DFT results

gaseous Ru(allyl), name: (allyl)ruthenium by CCSD(T)//ωB97X-D3(BJ) (remark: not checked against measurements; a ground state's spin is unsure; lacks the spin-orbit correction; not a one-electron transition, so may not be a spectrum's first strong band) => anion vertical detachment energy 0.45 eV
4H hexagonal NdLuO3, stress-free by DFT (LDA) (remark: not checked against measurements; the 4H hexagonal cell is probably only metastable; the 4H hexagonal cell is partly reconstructed; the 4H hexagonal cell's phonons weren't tested) => E − E_perovskite 679.8 meV per formula unit
In-Zn-O in the amorphous phase (In:Zn at. ratio 1:3), O atom (bonded to 1 In and 3 Zn; 2.50 Å from the defect) at an O vacancy holding one H (charge -1; as H on metal; the missing O was bonded to 1 In and 3 Zn; nearest metals Zn at 1.5 Å, Zn at 1.8 Å, In at 2.0 Å, Zn at 2.5 Å and Zn at 3.1 Å) by HSE06 on r2SCAN geometries (remark: such values missed their lab check; a learned potential made the glass; it may ionize in a larger cell; metals trap two of the electrons, and in HSE06 such forms are almost never as stable as charge +1) => C_Q (e²qQ/h) of ¹⁷O 2.64 MHz
fluorinated α-Al2O3(0001) with 15.3×10¹⁴ F/cm², reaction Al* + F* + Hacnac(g) → Al(acnac)* + HF(g) (acnac = 4-iminopent-2-en-2-olate) at a top Al atom (originally bonded to 3 O and 3 F), simulation cell with a 1.37 nm² cross-section parallel to the surface by rev-vdW-DF2//r2SCAN+rVV10 (remark: not checked against measurements) => ΔE_rxn for the ligand-uptake step 1.37 eV
monoclinic ZrO2 (space group P21/c), interstitial Zr, charge +1, spin 1/2, about C1 symmetry, nucleus: Zr with 7 O at 2.13 to 2.29 Å and 1 Zr at 2.76 Å, 2.76 Å from the atom with the most spin by r2SCAN on HSE06 geometries (remark: not checked against measurements) => ⁹¹Zr quadrupole coupling constant C_Q 24.7 MHz
bare Ru(0001) slab, reaction MoO2Cl2 → MoO2Cl2* (between the inhibitors) at a full inhibitor layer of bis(dimethylamino)dimethylsilane (bound by SiMe2(NMe2)2 → SiC6H17N2* + ½ H2; 1.9 per nm²), 1.57 nm² periodic slab, gas held at 10 Pa by transition-state theory on rev-vdW-DF2//r2SCAN+rVV10 (remark: not checked against measurements; from a constrained structure, not a true saddle; the inhibitors move aside, over an unknown barrier; the top may be a constrained point on the way into the layer; with estimated vibrations) => log10 k_r (reverse reaction, k_r in s⁻¹) at 400 °C 0.2, log10 γ (γ = reaction probability per collision) at 400 °C -1.3
HN(CH3)2/δ-Ni2Si(100) (Ni-terminated, axes b < a < c) by detailed balance with unit sticking on r2SCAN+rVV10//rev-vdW-DF2 (remark: the same calculation in rev-vdW-DF2 missed its lab check on binding energies) => log10(k_d/s⁻¹) for desorption at 200 °C -0.3, log10(k_d/s⁻¹) for desorption at 300 °C 2.6, log10(k_d/s⁻¹) for desorption at 400 °C 4.6
Ta (space group Im-3m), F trapped at a vacancy, F next to 5 Ta, including the vacancy's formation, F taken from HF with release of H2 by r2SCAN+rVV10 on rescaled r2SCAN geometries (remark: not checked against measurements) => E_sol (no ZPE) 2.16 eV, ΔE_sol (with r2SCAN ZPE correction) 2.09 eV
Ni3C (space group R-3c, #167) by RPBE//rev-vdW-DF2 (remark: not checked against measurements) => formation energy from the elements 0.07 eV atom⁻¹; vs measured: Ni3C (hexagonal, R-3c): formation enthalpy 36 kJ/mol (298 K)
CH3C(C)NC(CH3)NC(CH2)CH2* dissociation into CH3C(N)NC(CH2)CH2* and CH3CC* on Cu(111) by harmonic transition-state theory on optB88-vdW//rev-vdW-DF2 (remark: the same calculation in rev-vdW-DF2 missed its lab check on barriers) => log10(k_f/s⁻¹) at 200 °C 3.6, log10(k_f/s⁻¹) at 300 °C 5.3, log10(k_f/s⁻¹) at 400 °C 6.6, log10 of the backward rate constant in site⁻¹ s⁻¹ at 300 °C and unit coverages 4.1
reaction RhH(CO)4(g) + Si2H6(g) → Rh(SiH3)(CO)4(g) + SiH4(g) by PBE0-D3(BJ)//ωB97X-D3(BJ) (remark: not checked against measurements) => enthalpy of reaction at 298 K -38.9 kJ/mol
hydrogenated amorphous SiCN with 39 atomic percent hydrogen (simulated as Si36N22C28H54), reaction Si-CH3 + HF → Si-F + CH4 of one molecule with one Si-CH3 bond, attack on Si (linked to 1 H, 3 C) with C leaving (linked to 3 H, 1 Si, at 105°/113°/114° to the breaking bond), for one representative linkage of 1.87 Å by r2SCAN+rVV10 (remark: the glass is a bond-switching model) => ΔE_ZPE (free gas + empty glass → pre-reactive complex) 0.07 eV, zero-point vibrational energy (ZPVE) correction to the saddle-point energy relative to the free molecule and the gas-free glass -0.02 eV, zero-point vibrational energy correction to ΔE_rxn (from the separated molecule and glass, by-product taken out to the gas phase) 0.03 eV
gaseous CH3CHI by ωB97M-V//ωB97X-D3(BJ) (remark: not checked against measurements) => AIE 7.61 eV
am-InGaZnO4, O atom (of a hydroxyl; neighbours Ga at 1.87 Å (which has 5 O), In at 2.10 Å (6 O); H at 0.995 Å; 1.0 Å from the defect) at interstitial H (charge +1; as a hydroxyl; nearest metals Ga at 2.3 Å, In at 2.6 Å, Ga at 2.6 Å, Zn at 2.7 Å and Ga at 2.9 Å), convolved with a 1 eV broadening function, energies calibrated on the observed peak of ZnO by LAK with a full core hole on r2SCAN geometries (remark: such values missed their lab check; a learned potential made the glass) => oxygen K-edge photoabsorption onset (defined by σ reaching 0.25 Mb) 533.94 eV, O K-edge absorption centroid position in the 528–548 eV window 539.58 eV, O K-edge XAS peak position (only peak) 538.5 eV
cubic diamond (C), (C_{i}–C_{i}) defect complex, lowest-energy configuration for each charge state by DD-r2SCAN => lowest eigenvalue of the elastic dipole tensor in charge state 0 (positive for lattice expansion) 24.1 eV, second-largest principal component of the elastic dipole tensor for charge state 0 (positive if the defect expands the lattice) 58.2 eV, maximum eigenvalue of the elastic dipole tensor P_ij for q = 0 (positive = expansive) 86.2 eV
the gas-phase dissociation RuOF2⁺ → RuOF⁺ + F by ωB97M-V//ωB97X-D3(BJ) (remark: not checked against measurements; a ground state's spin is unsure) => energy of dissociation at 0 K 2.39 eV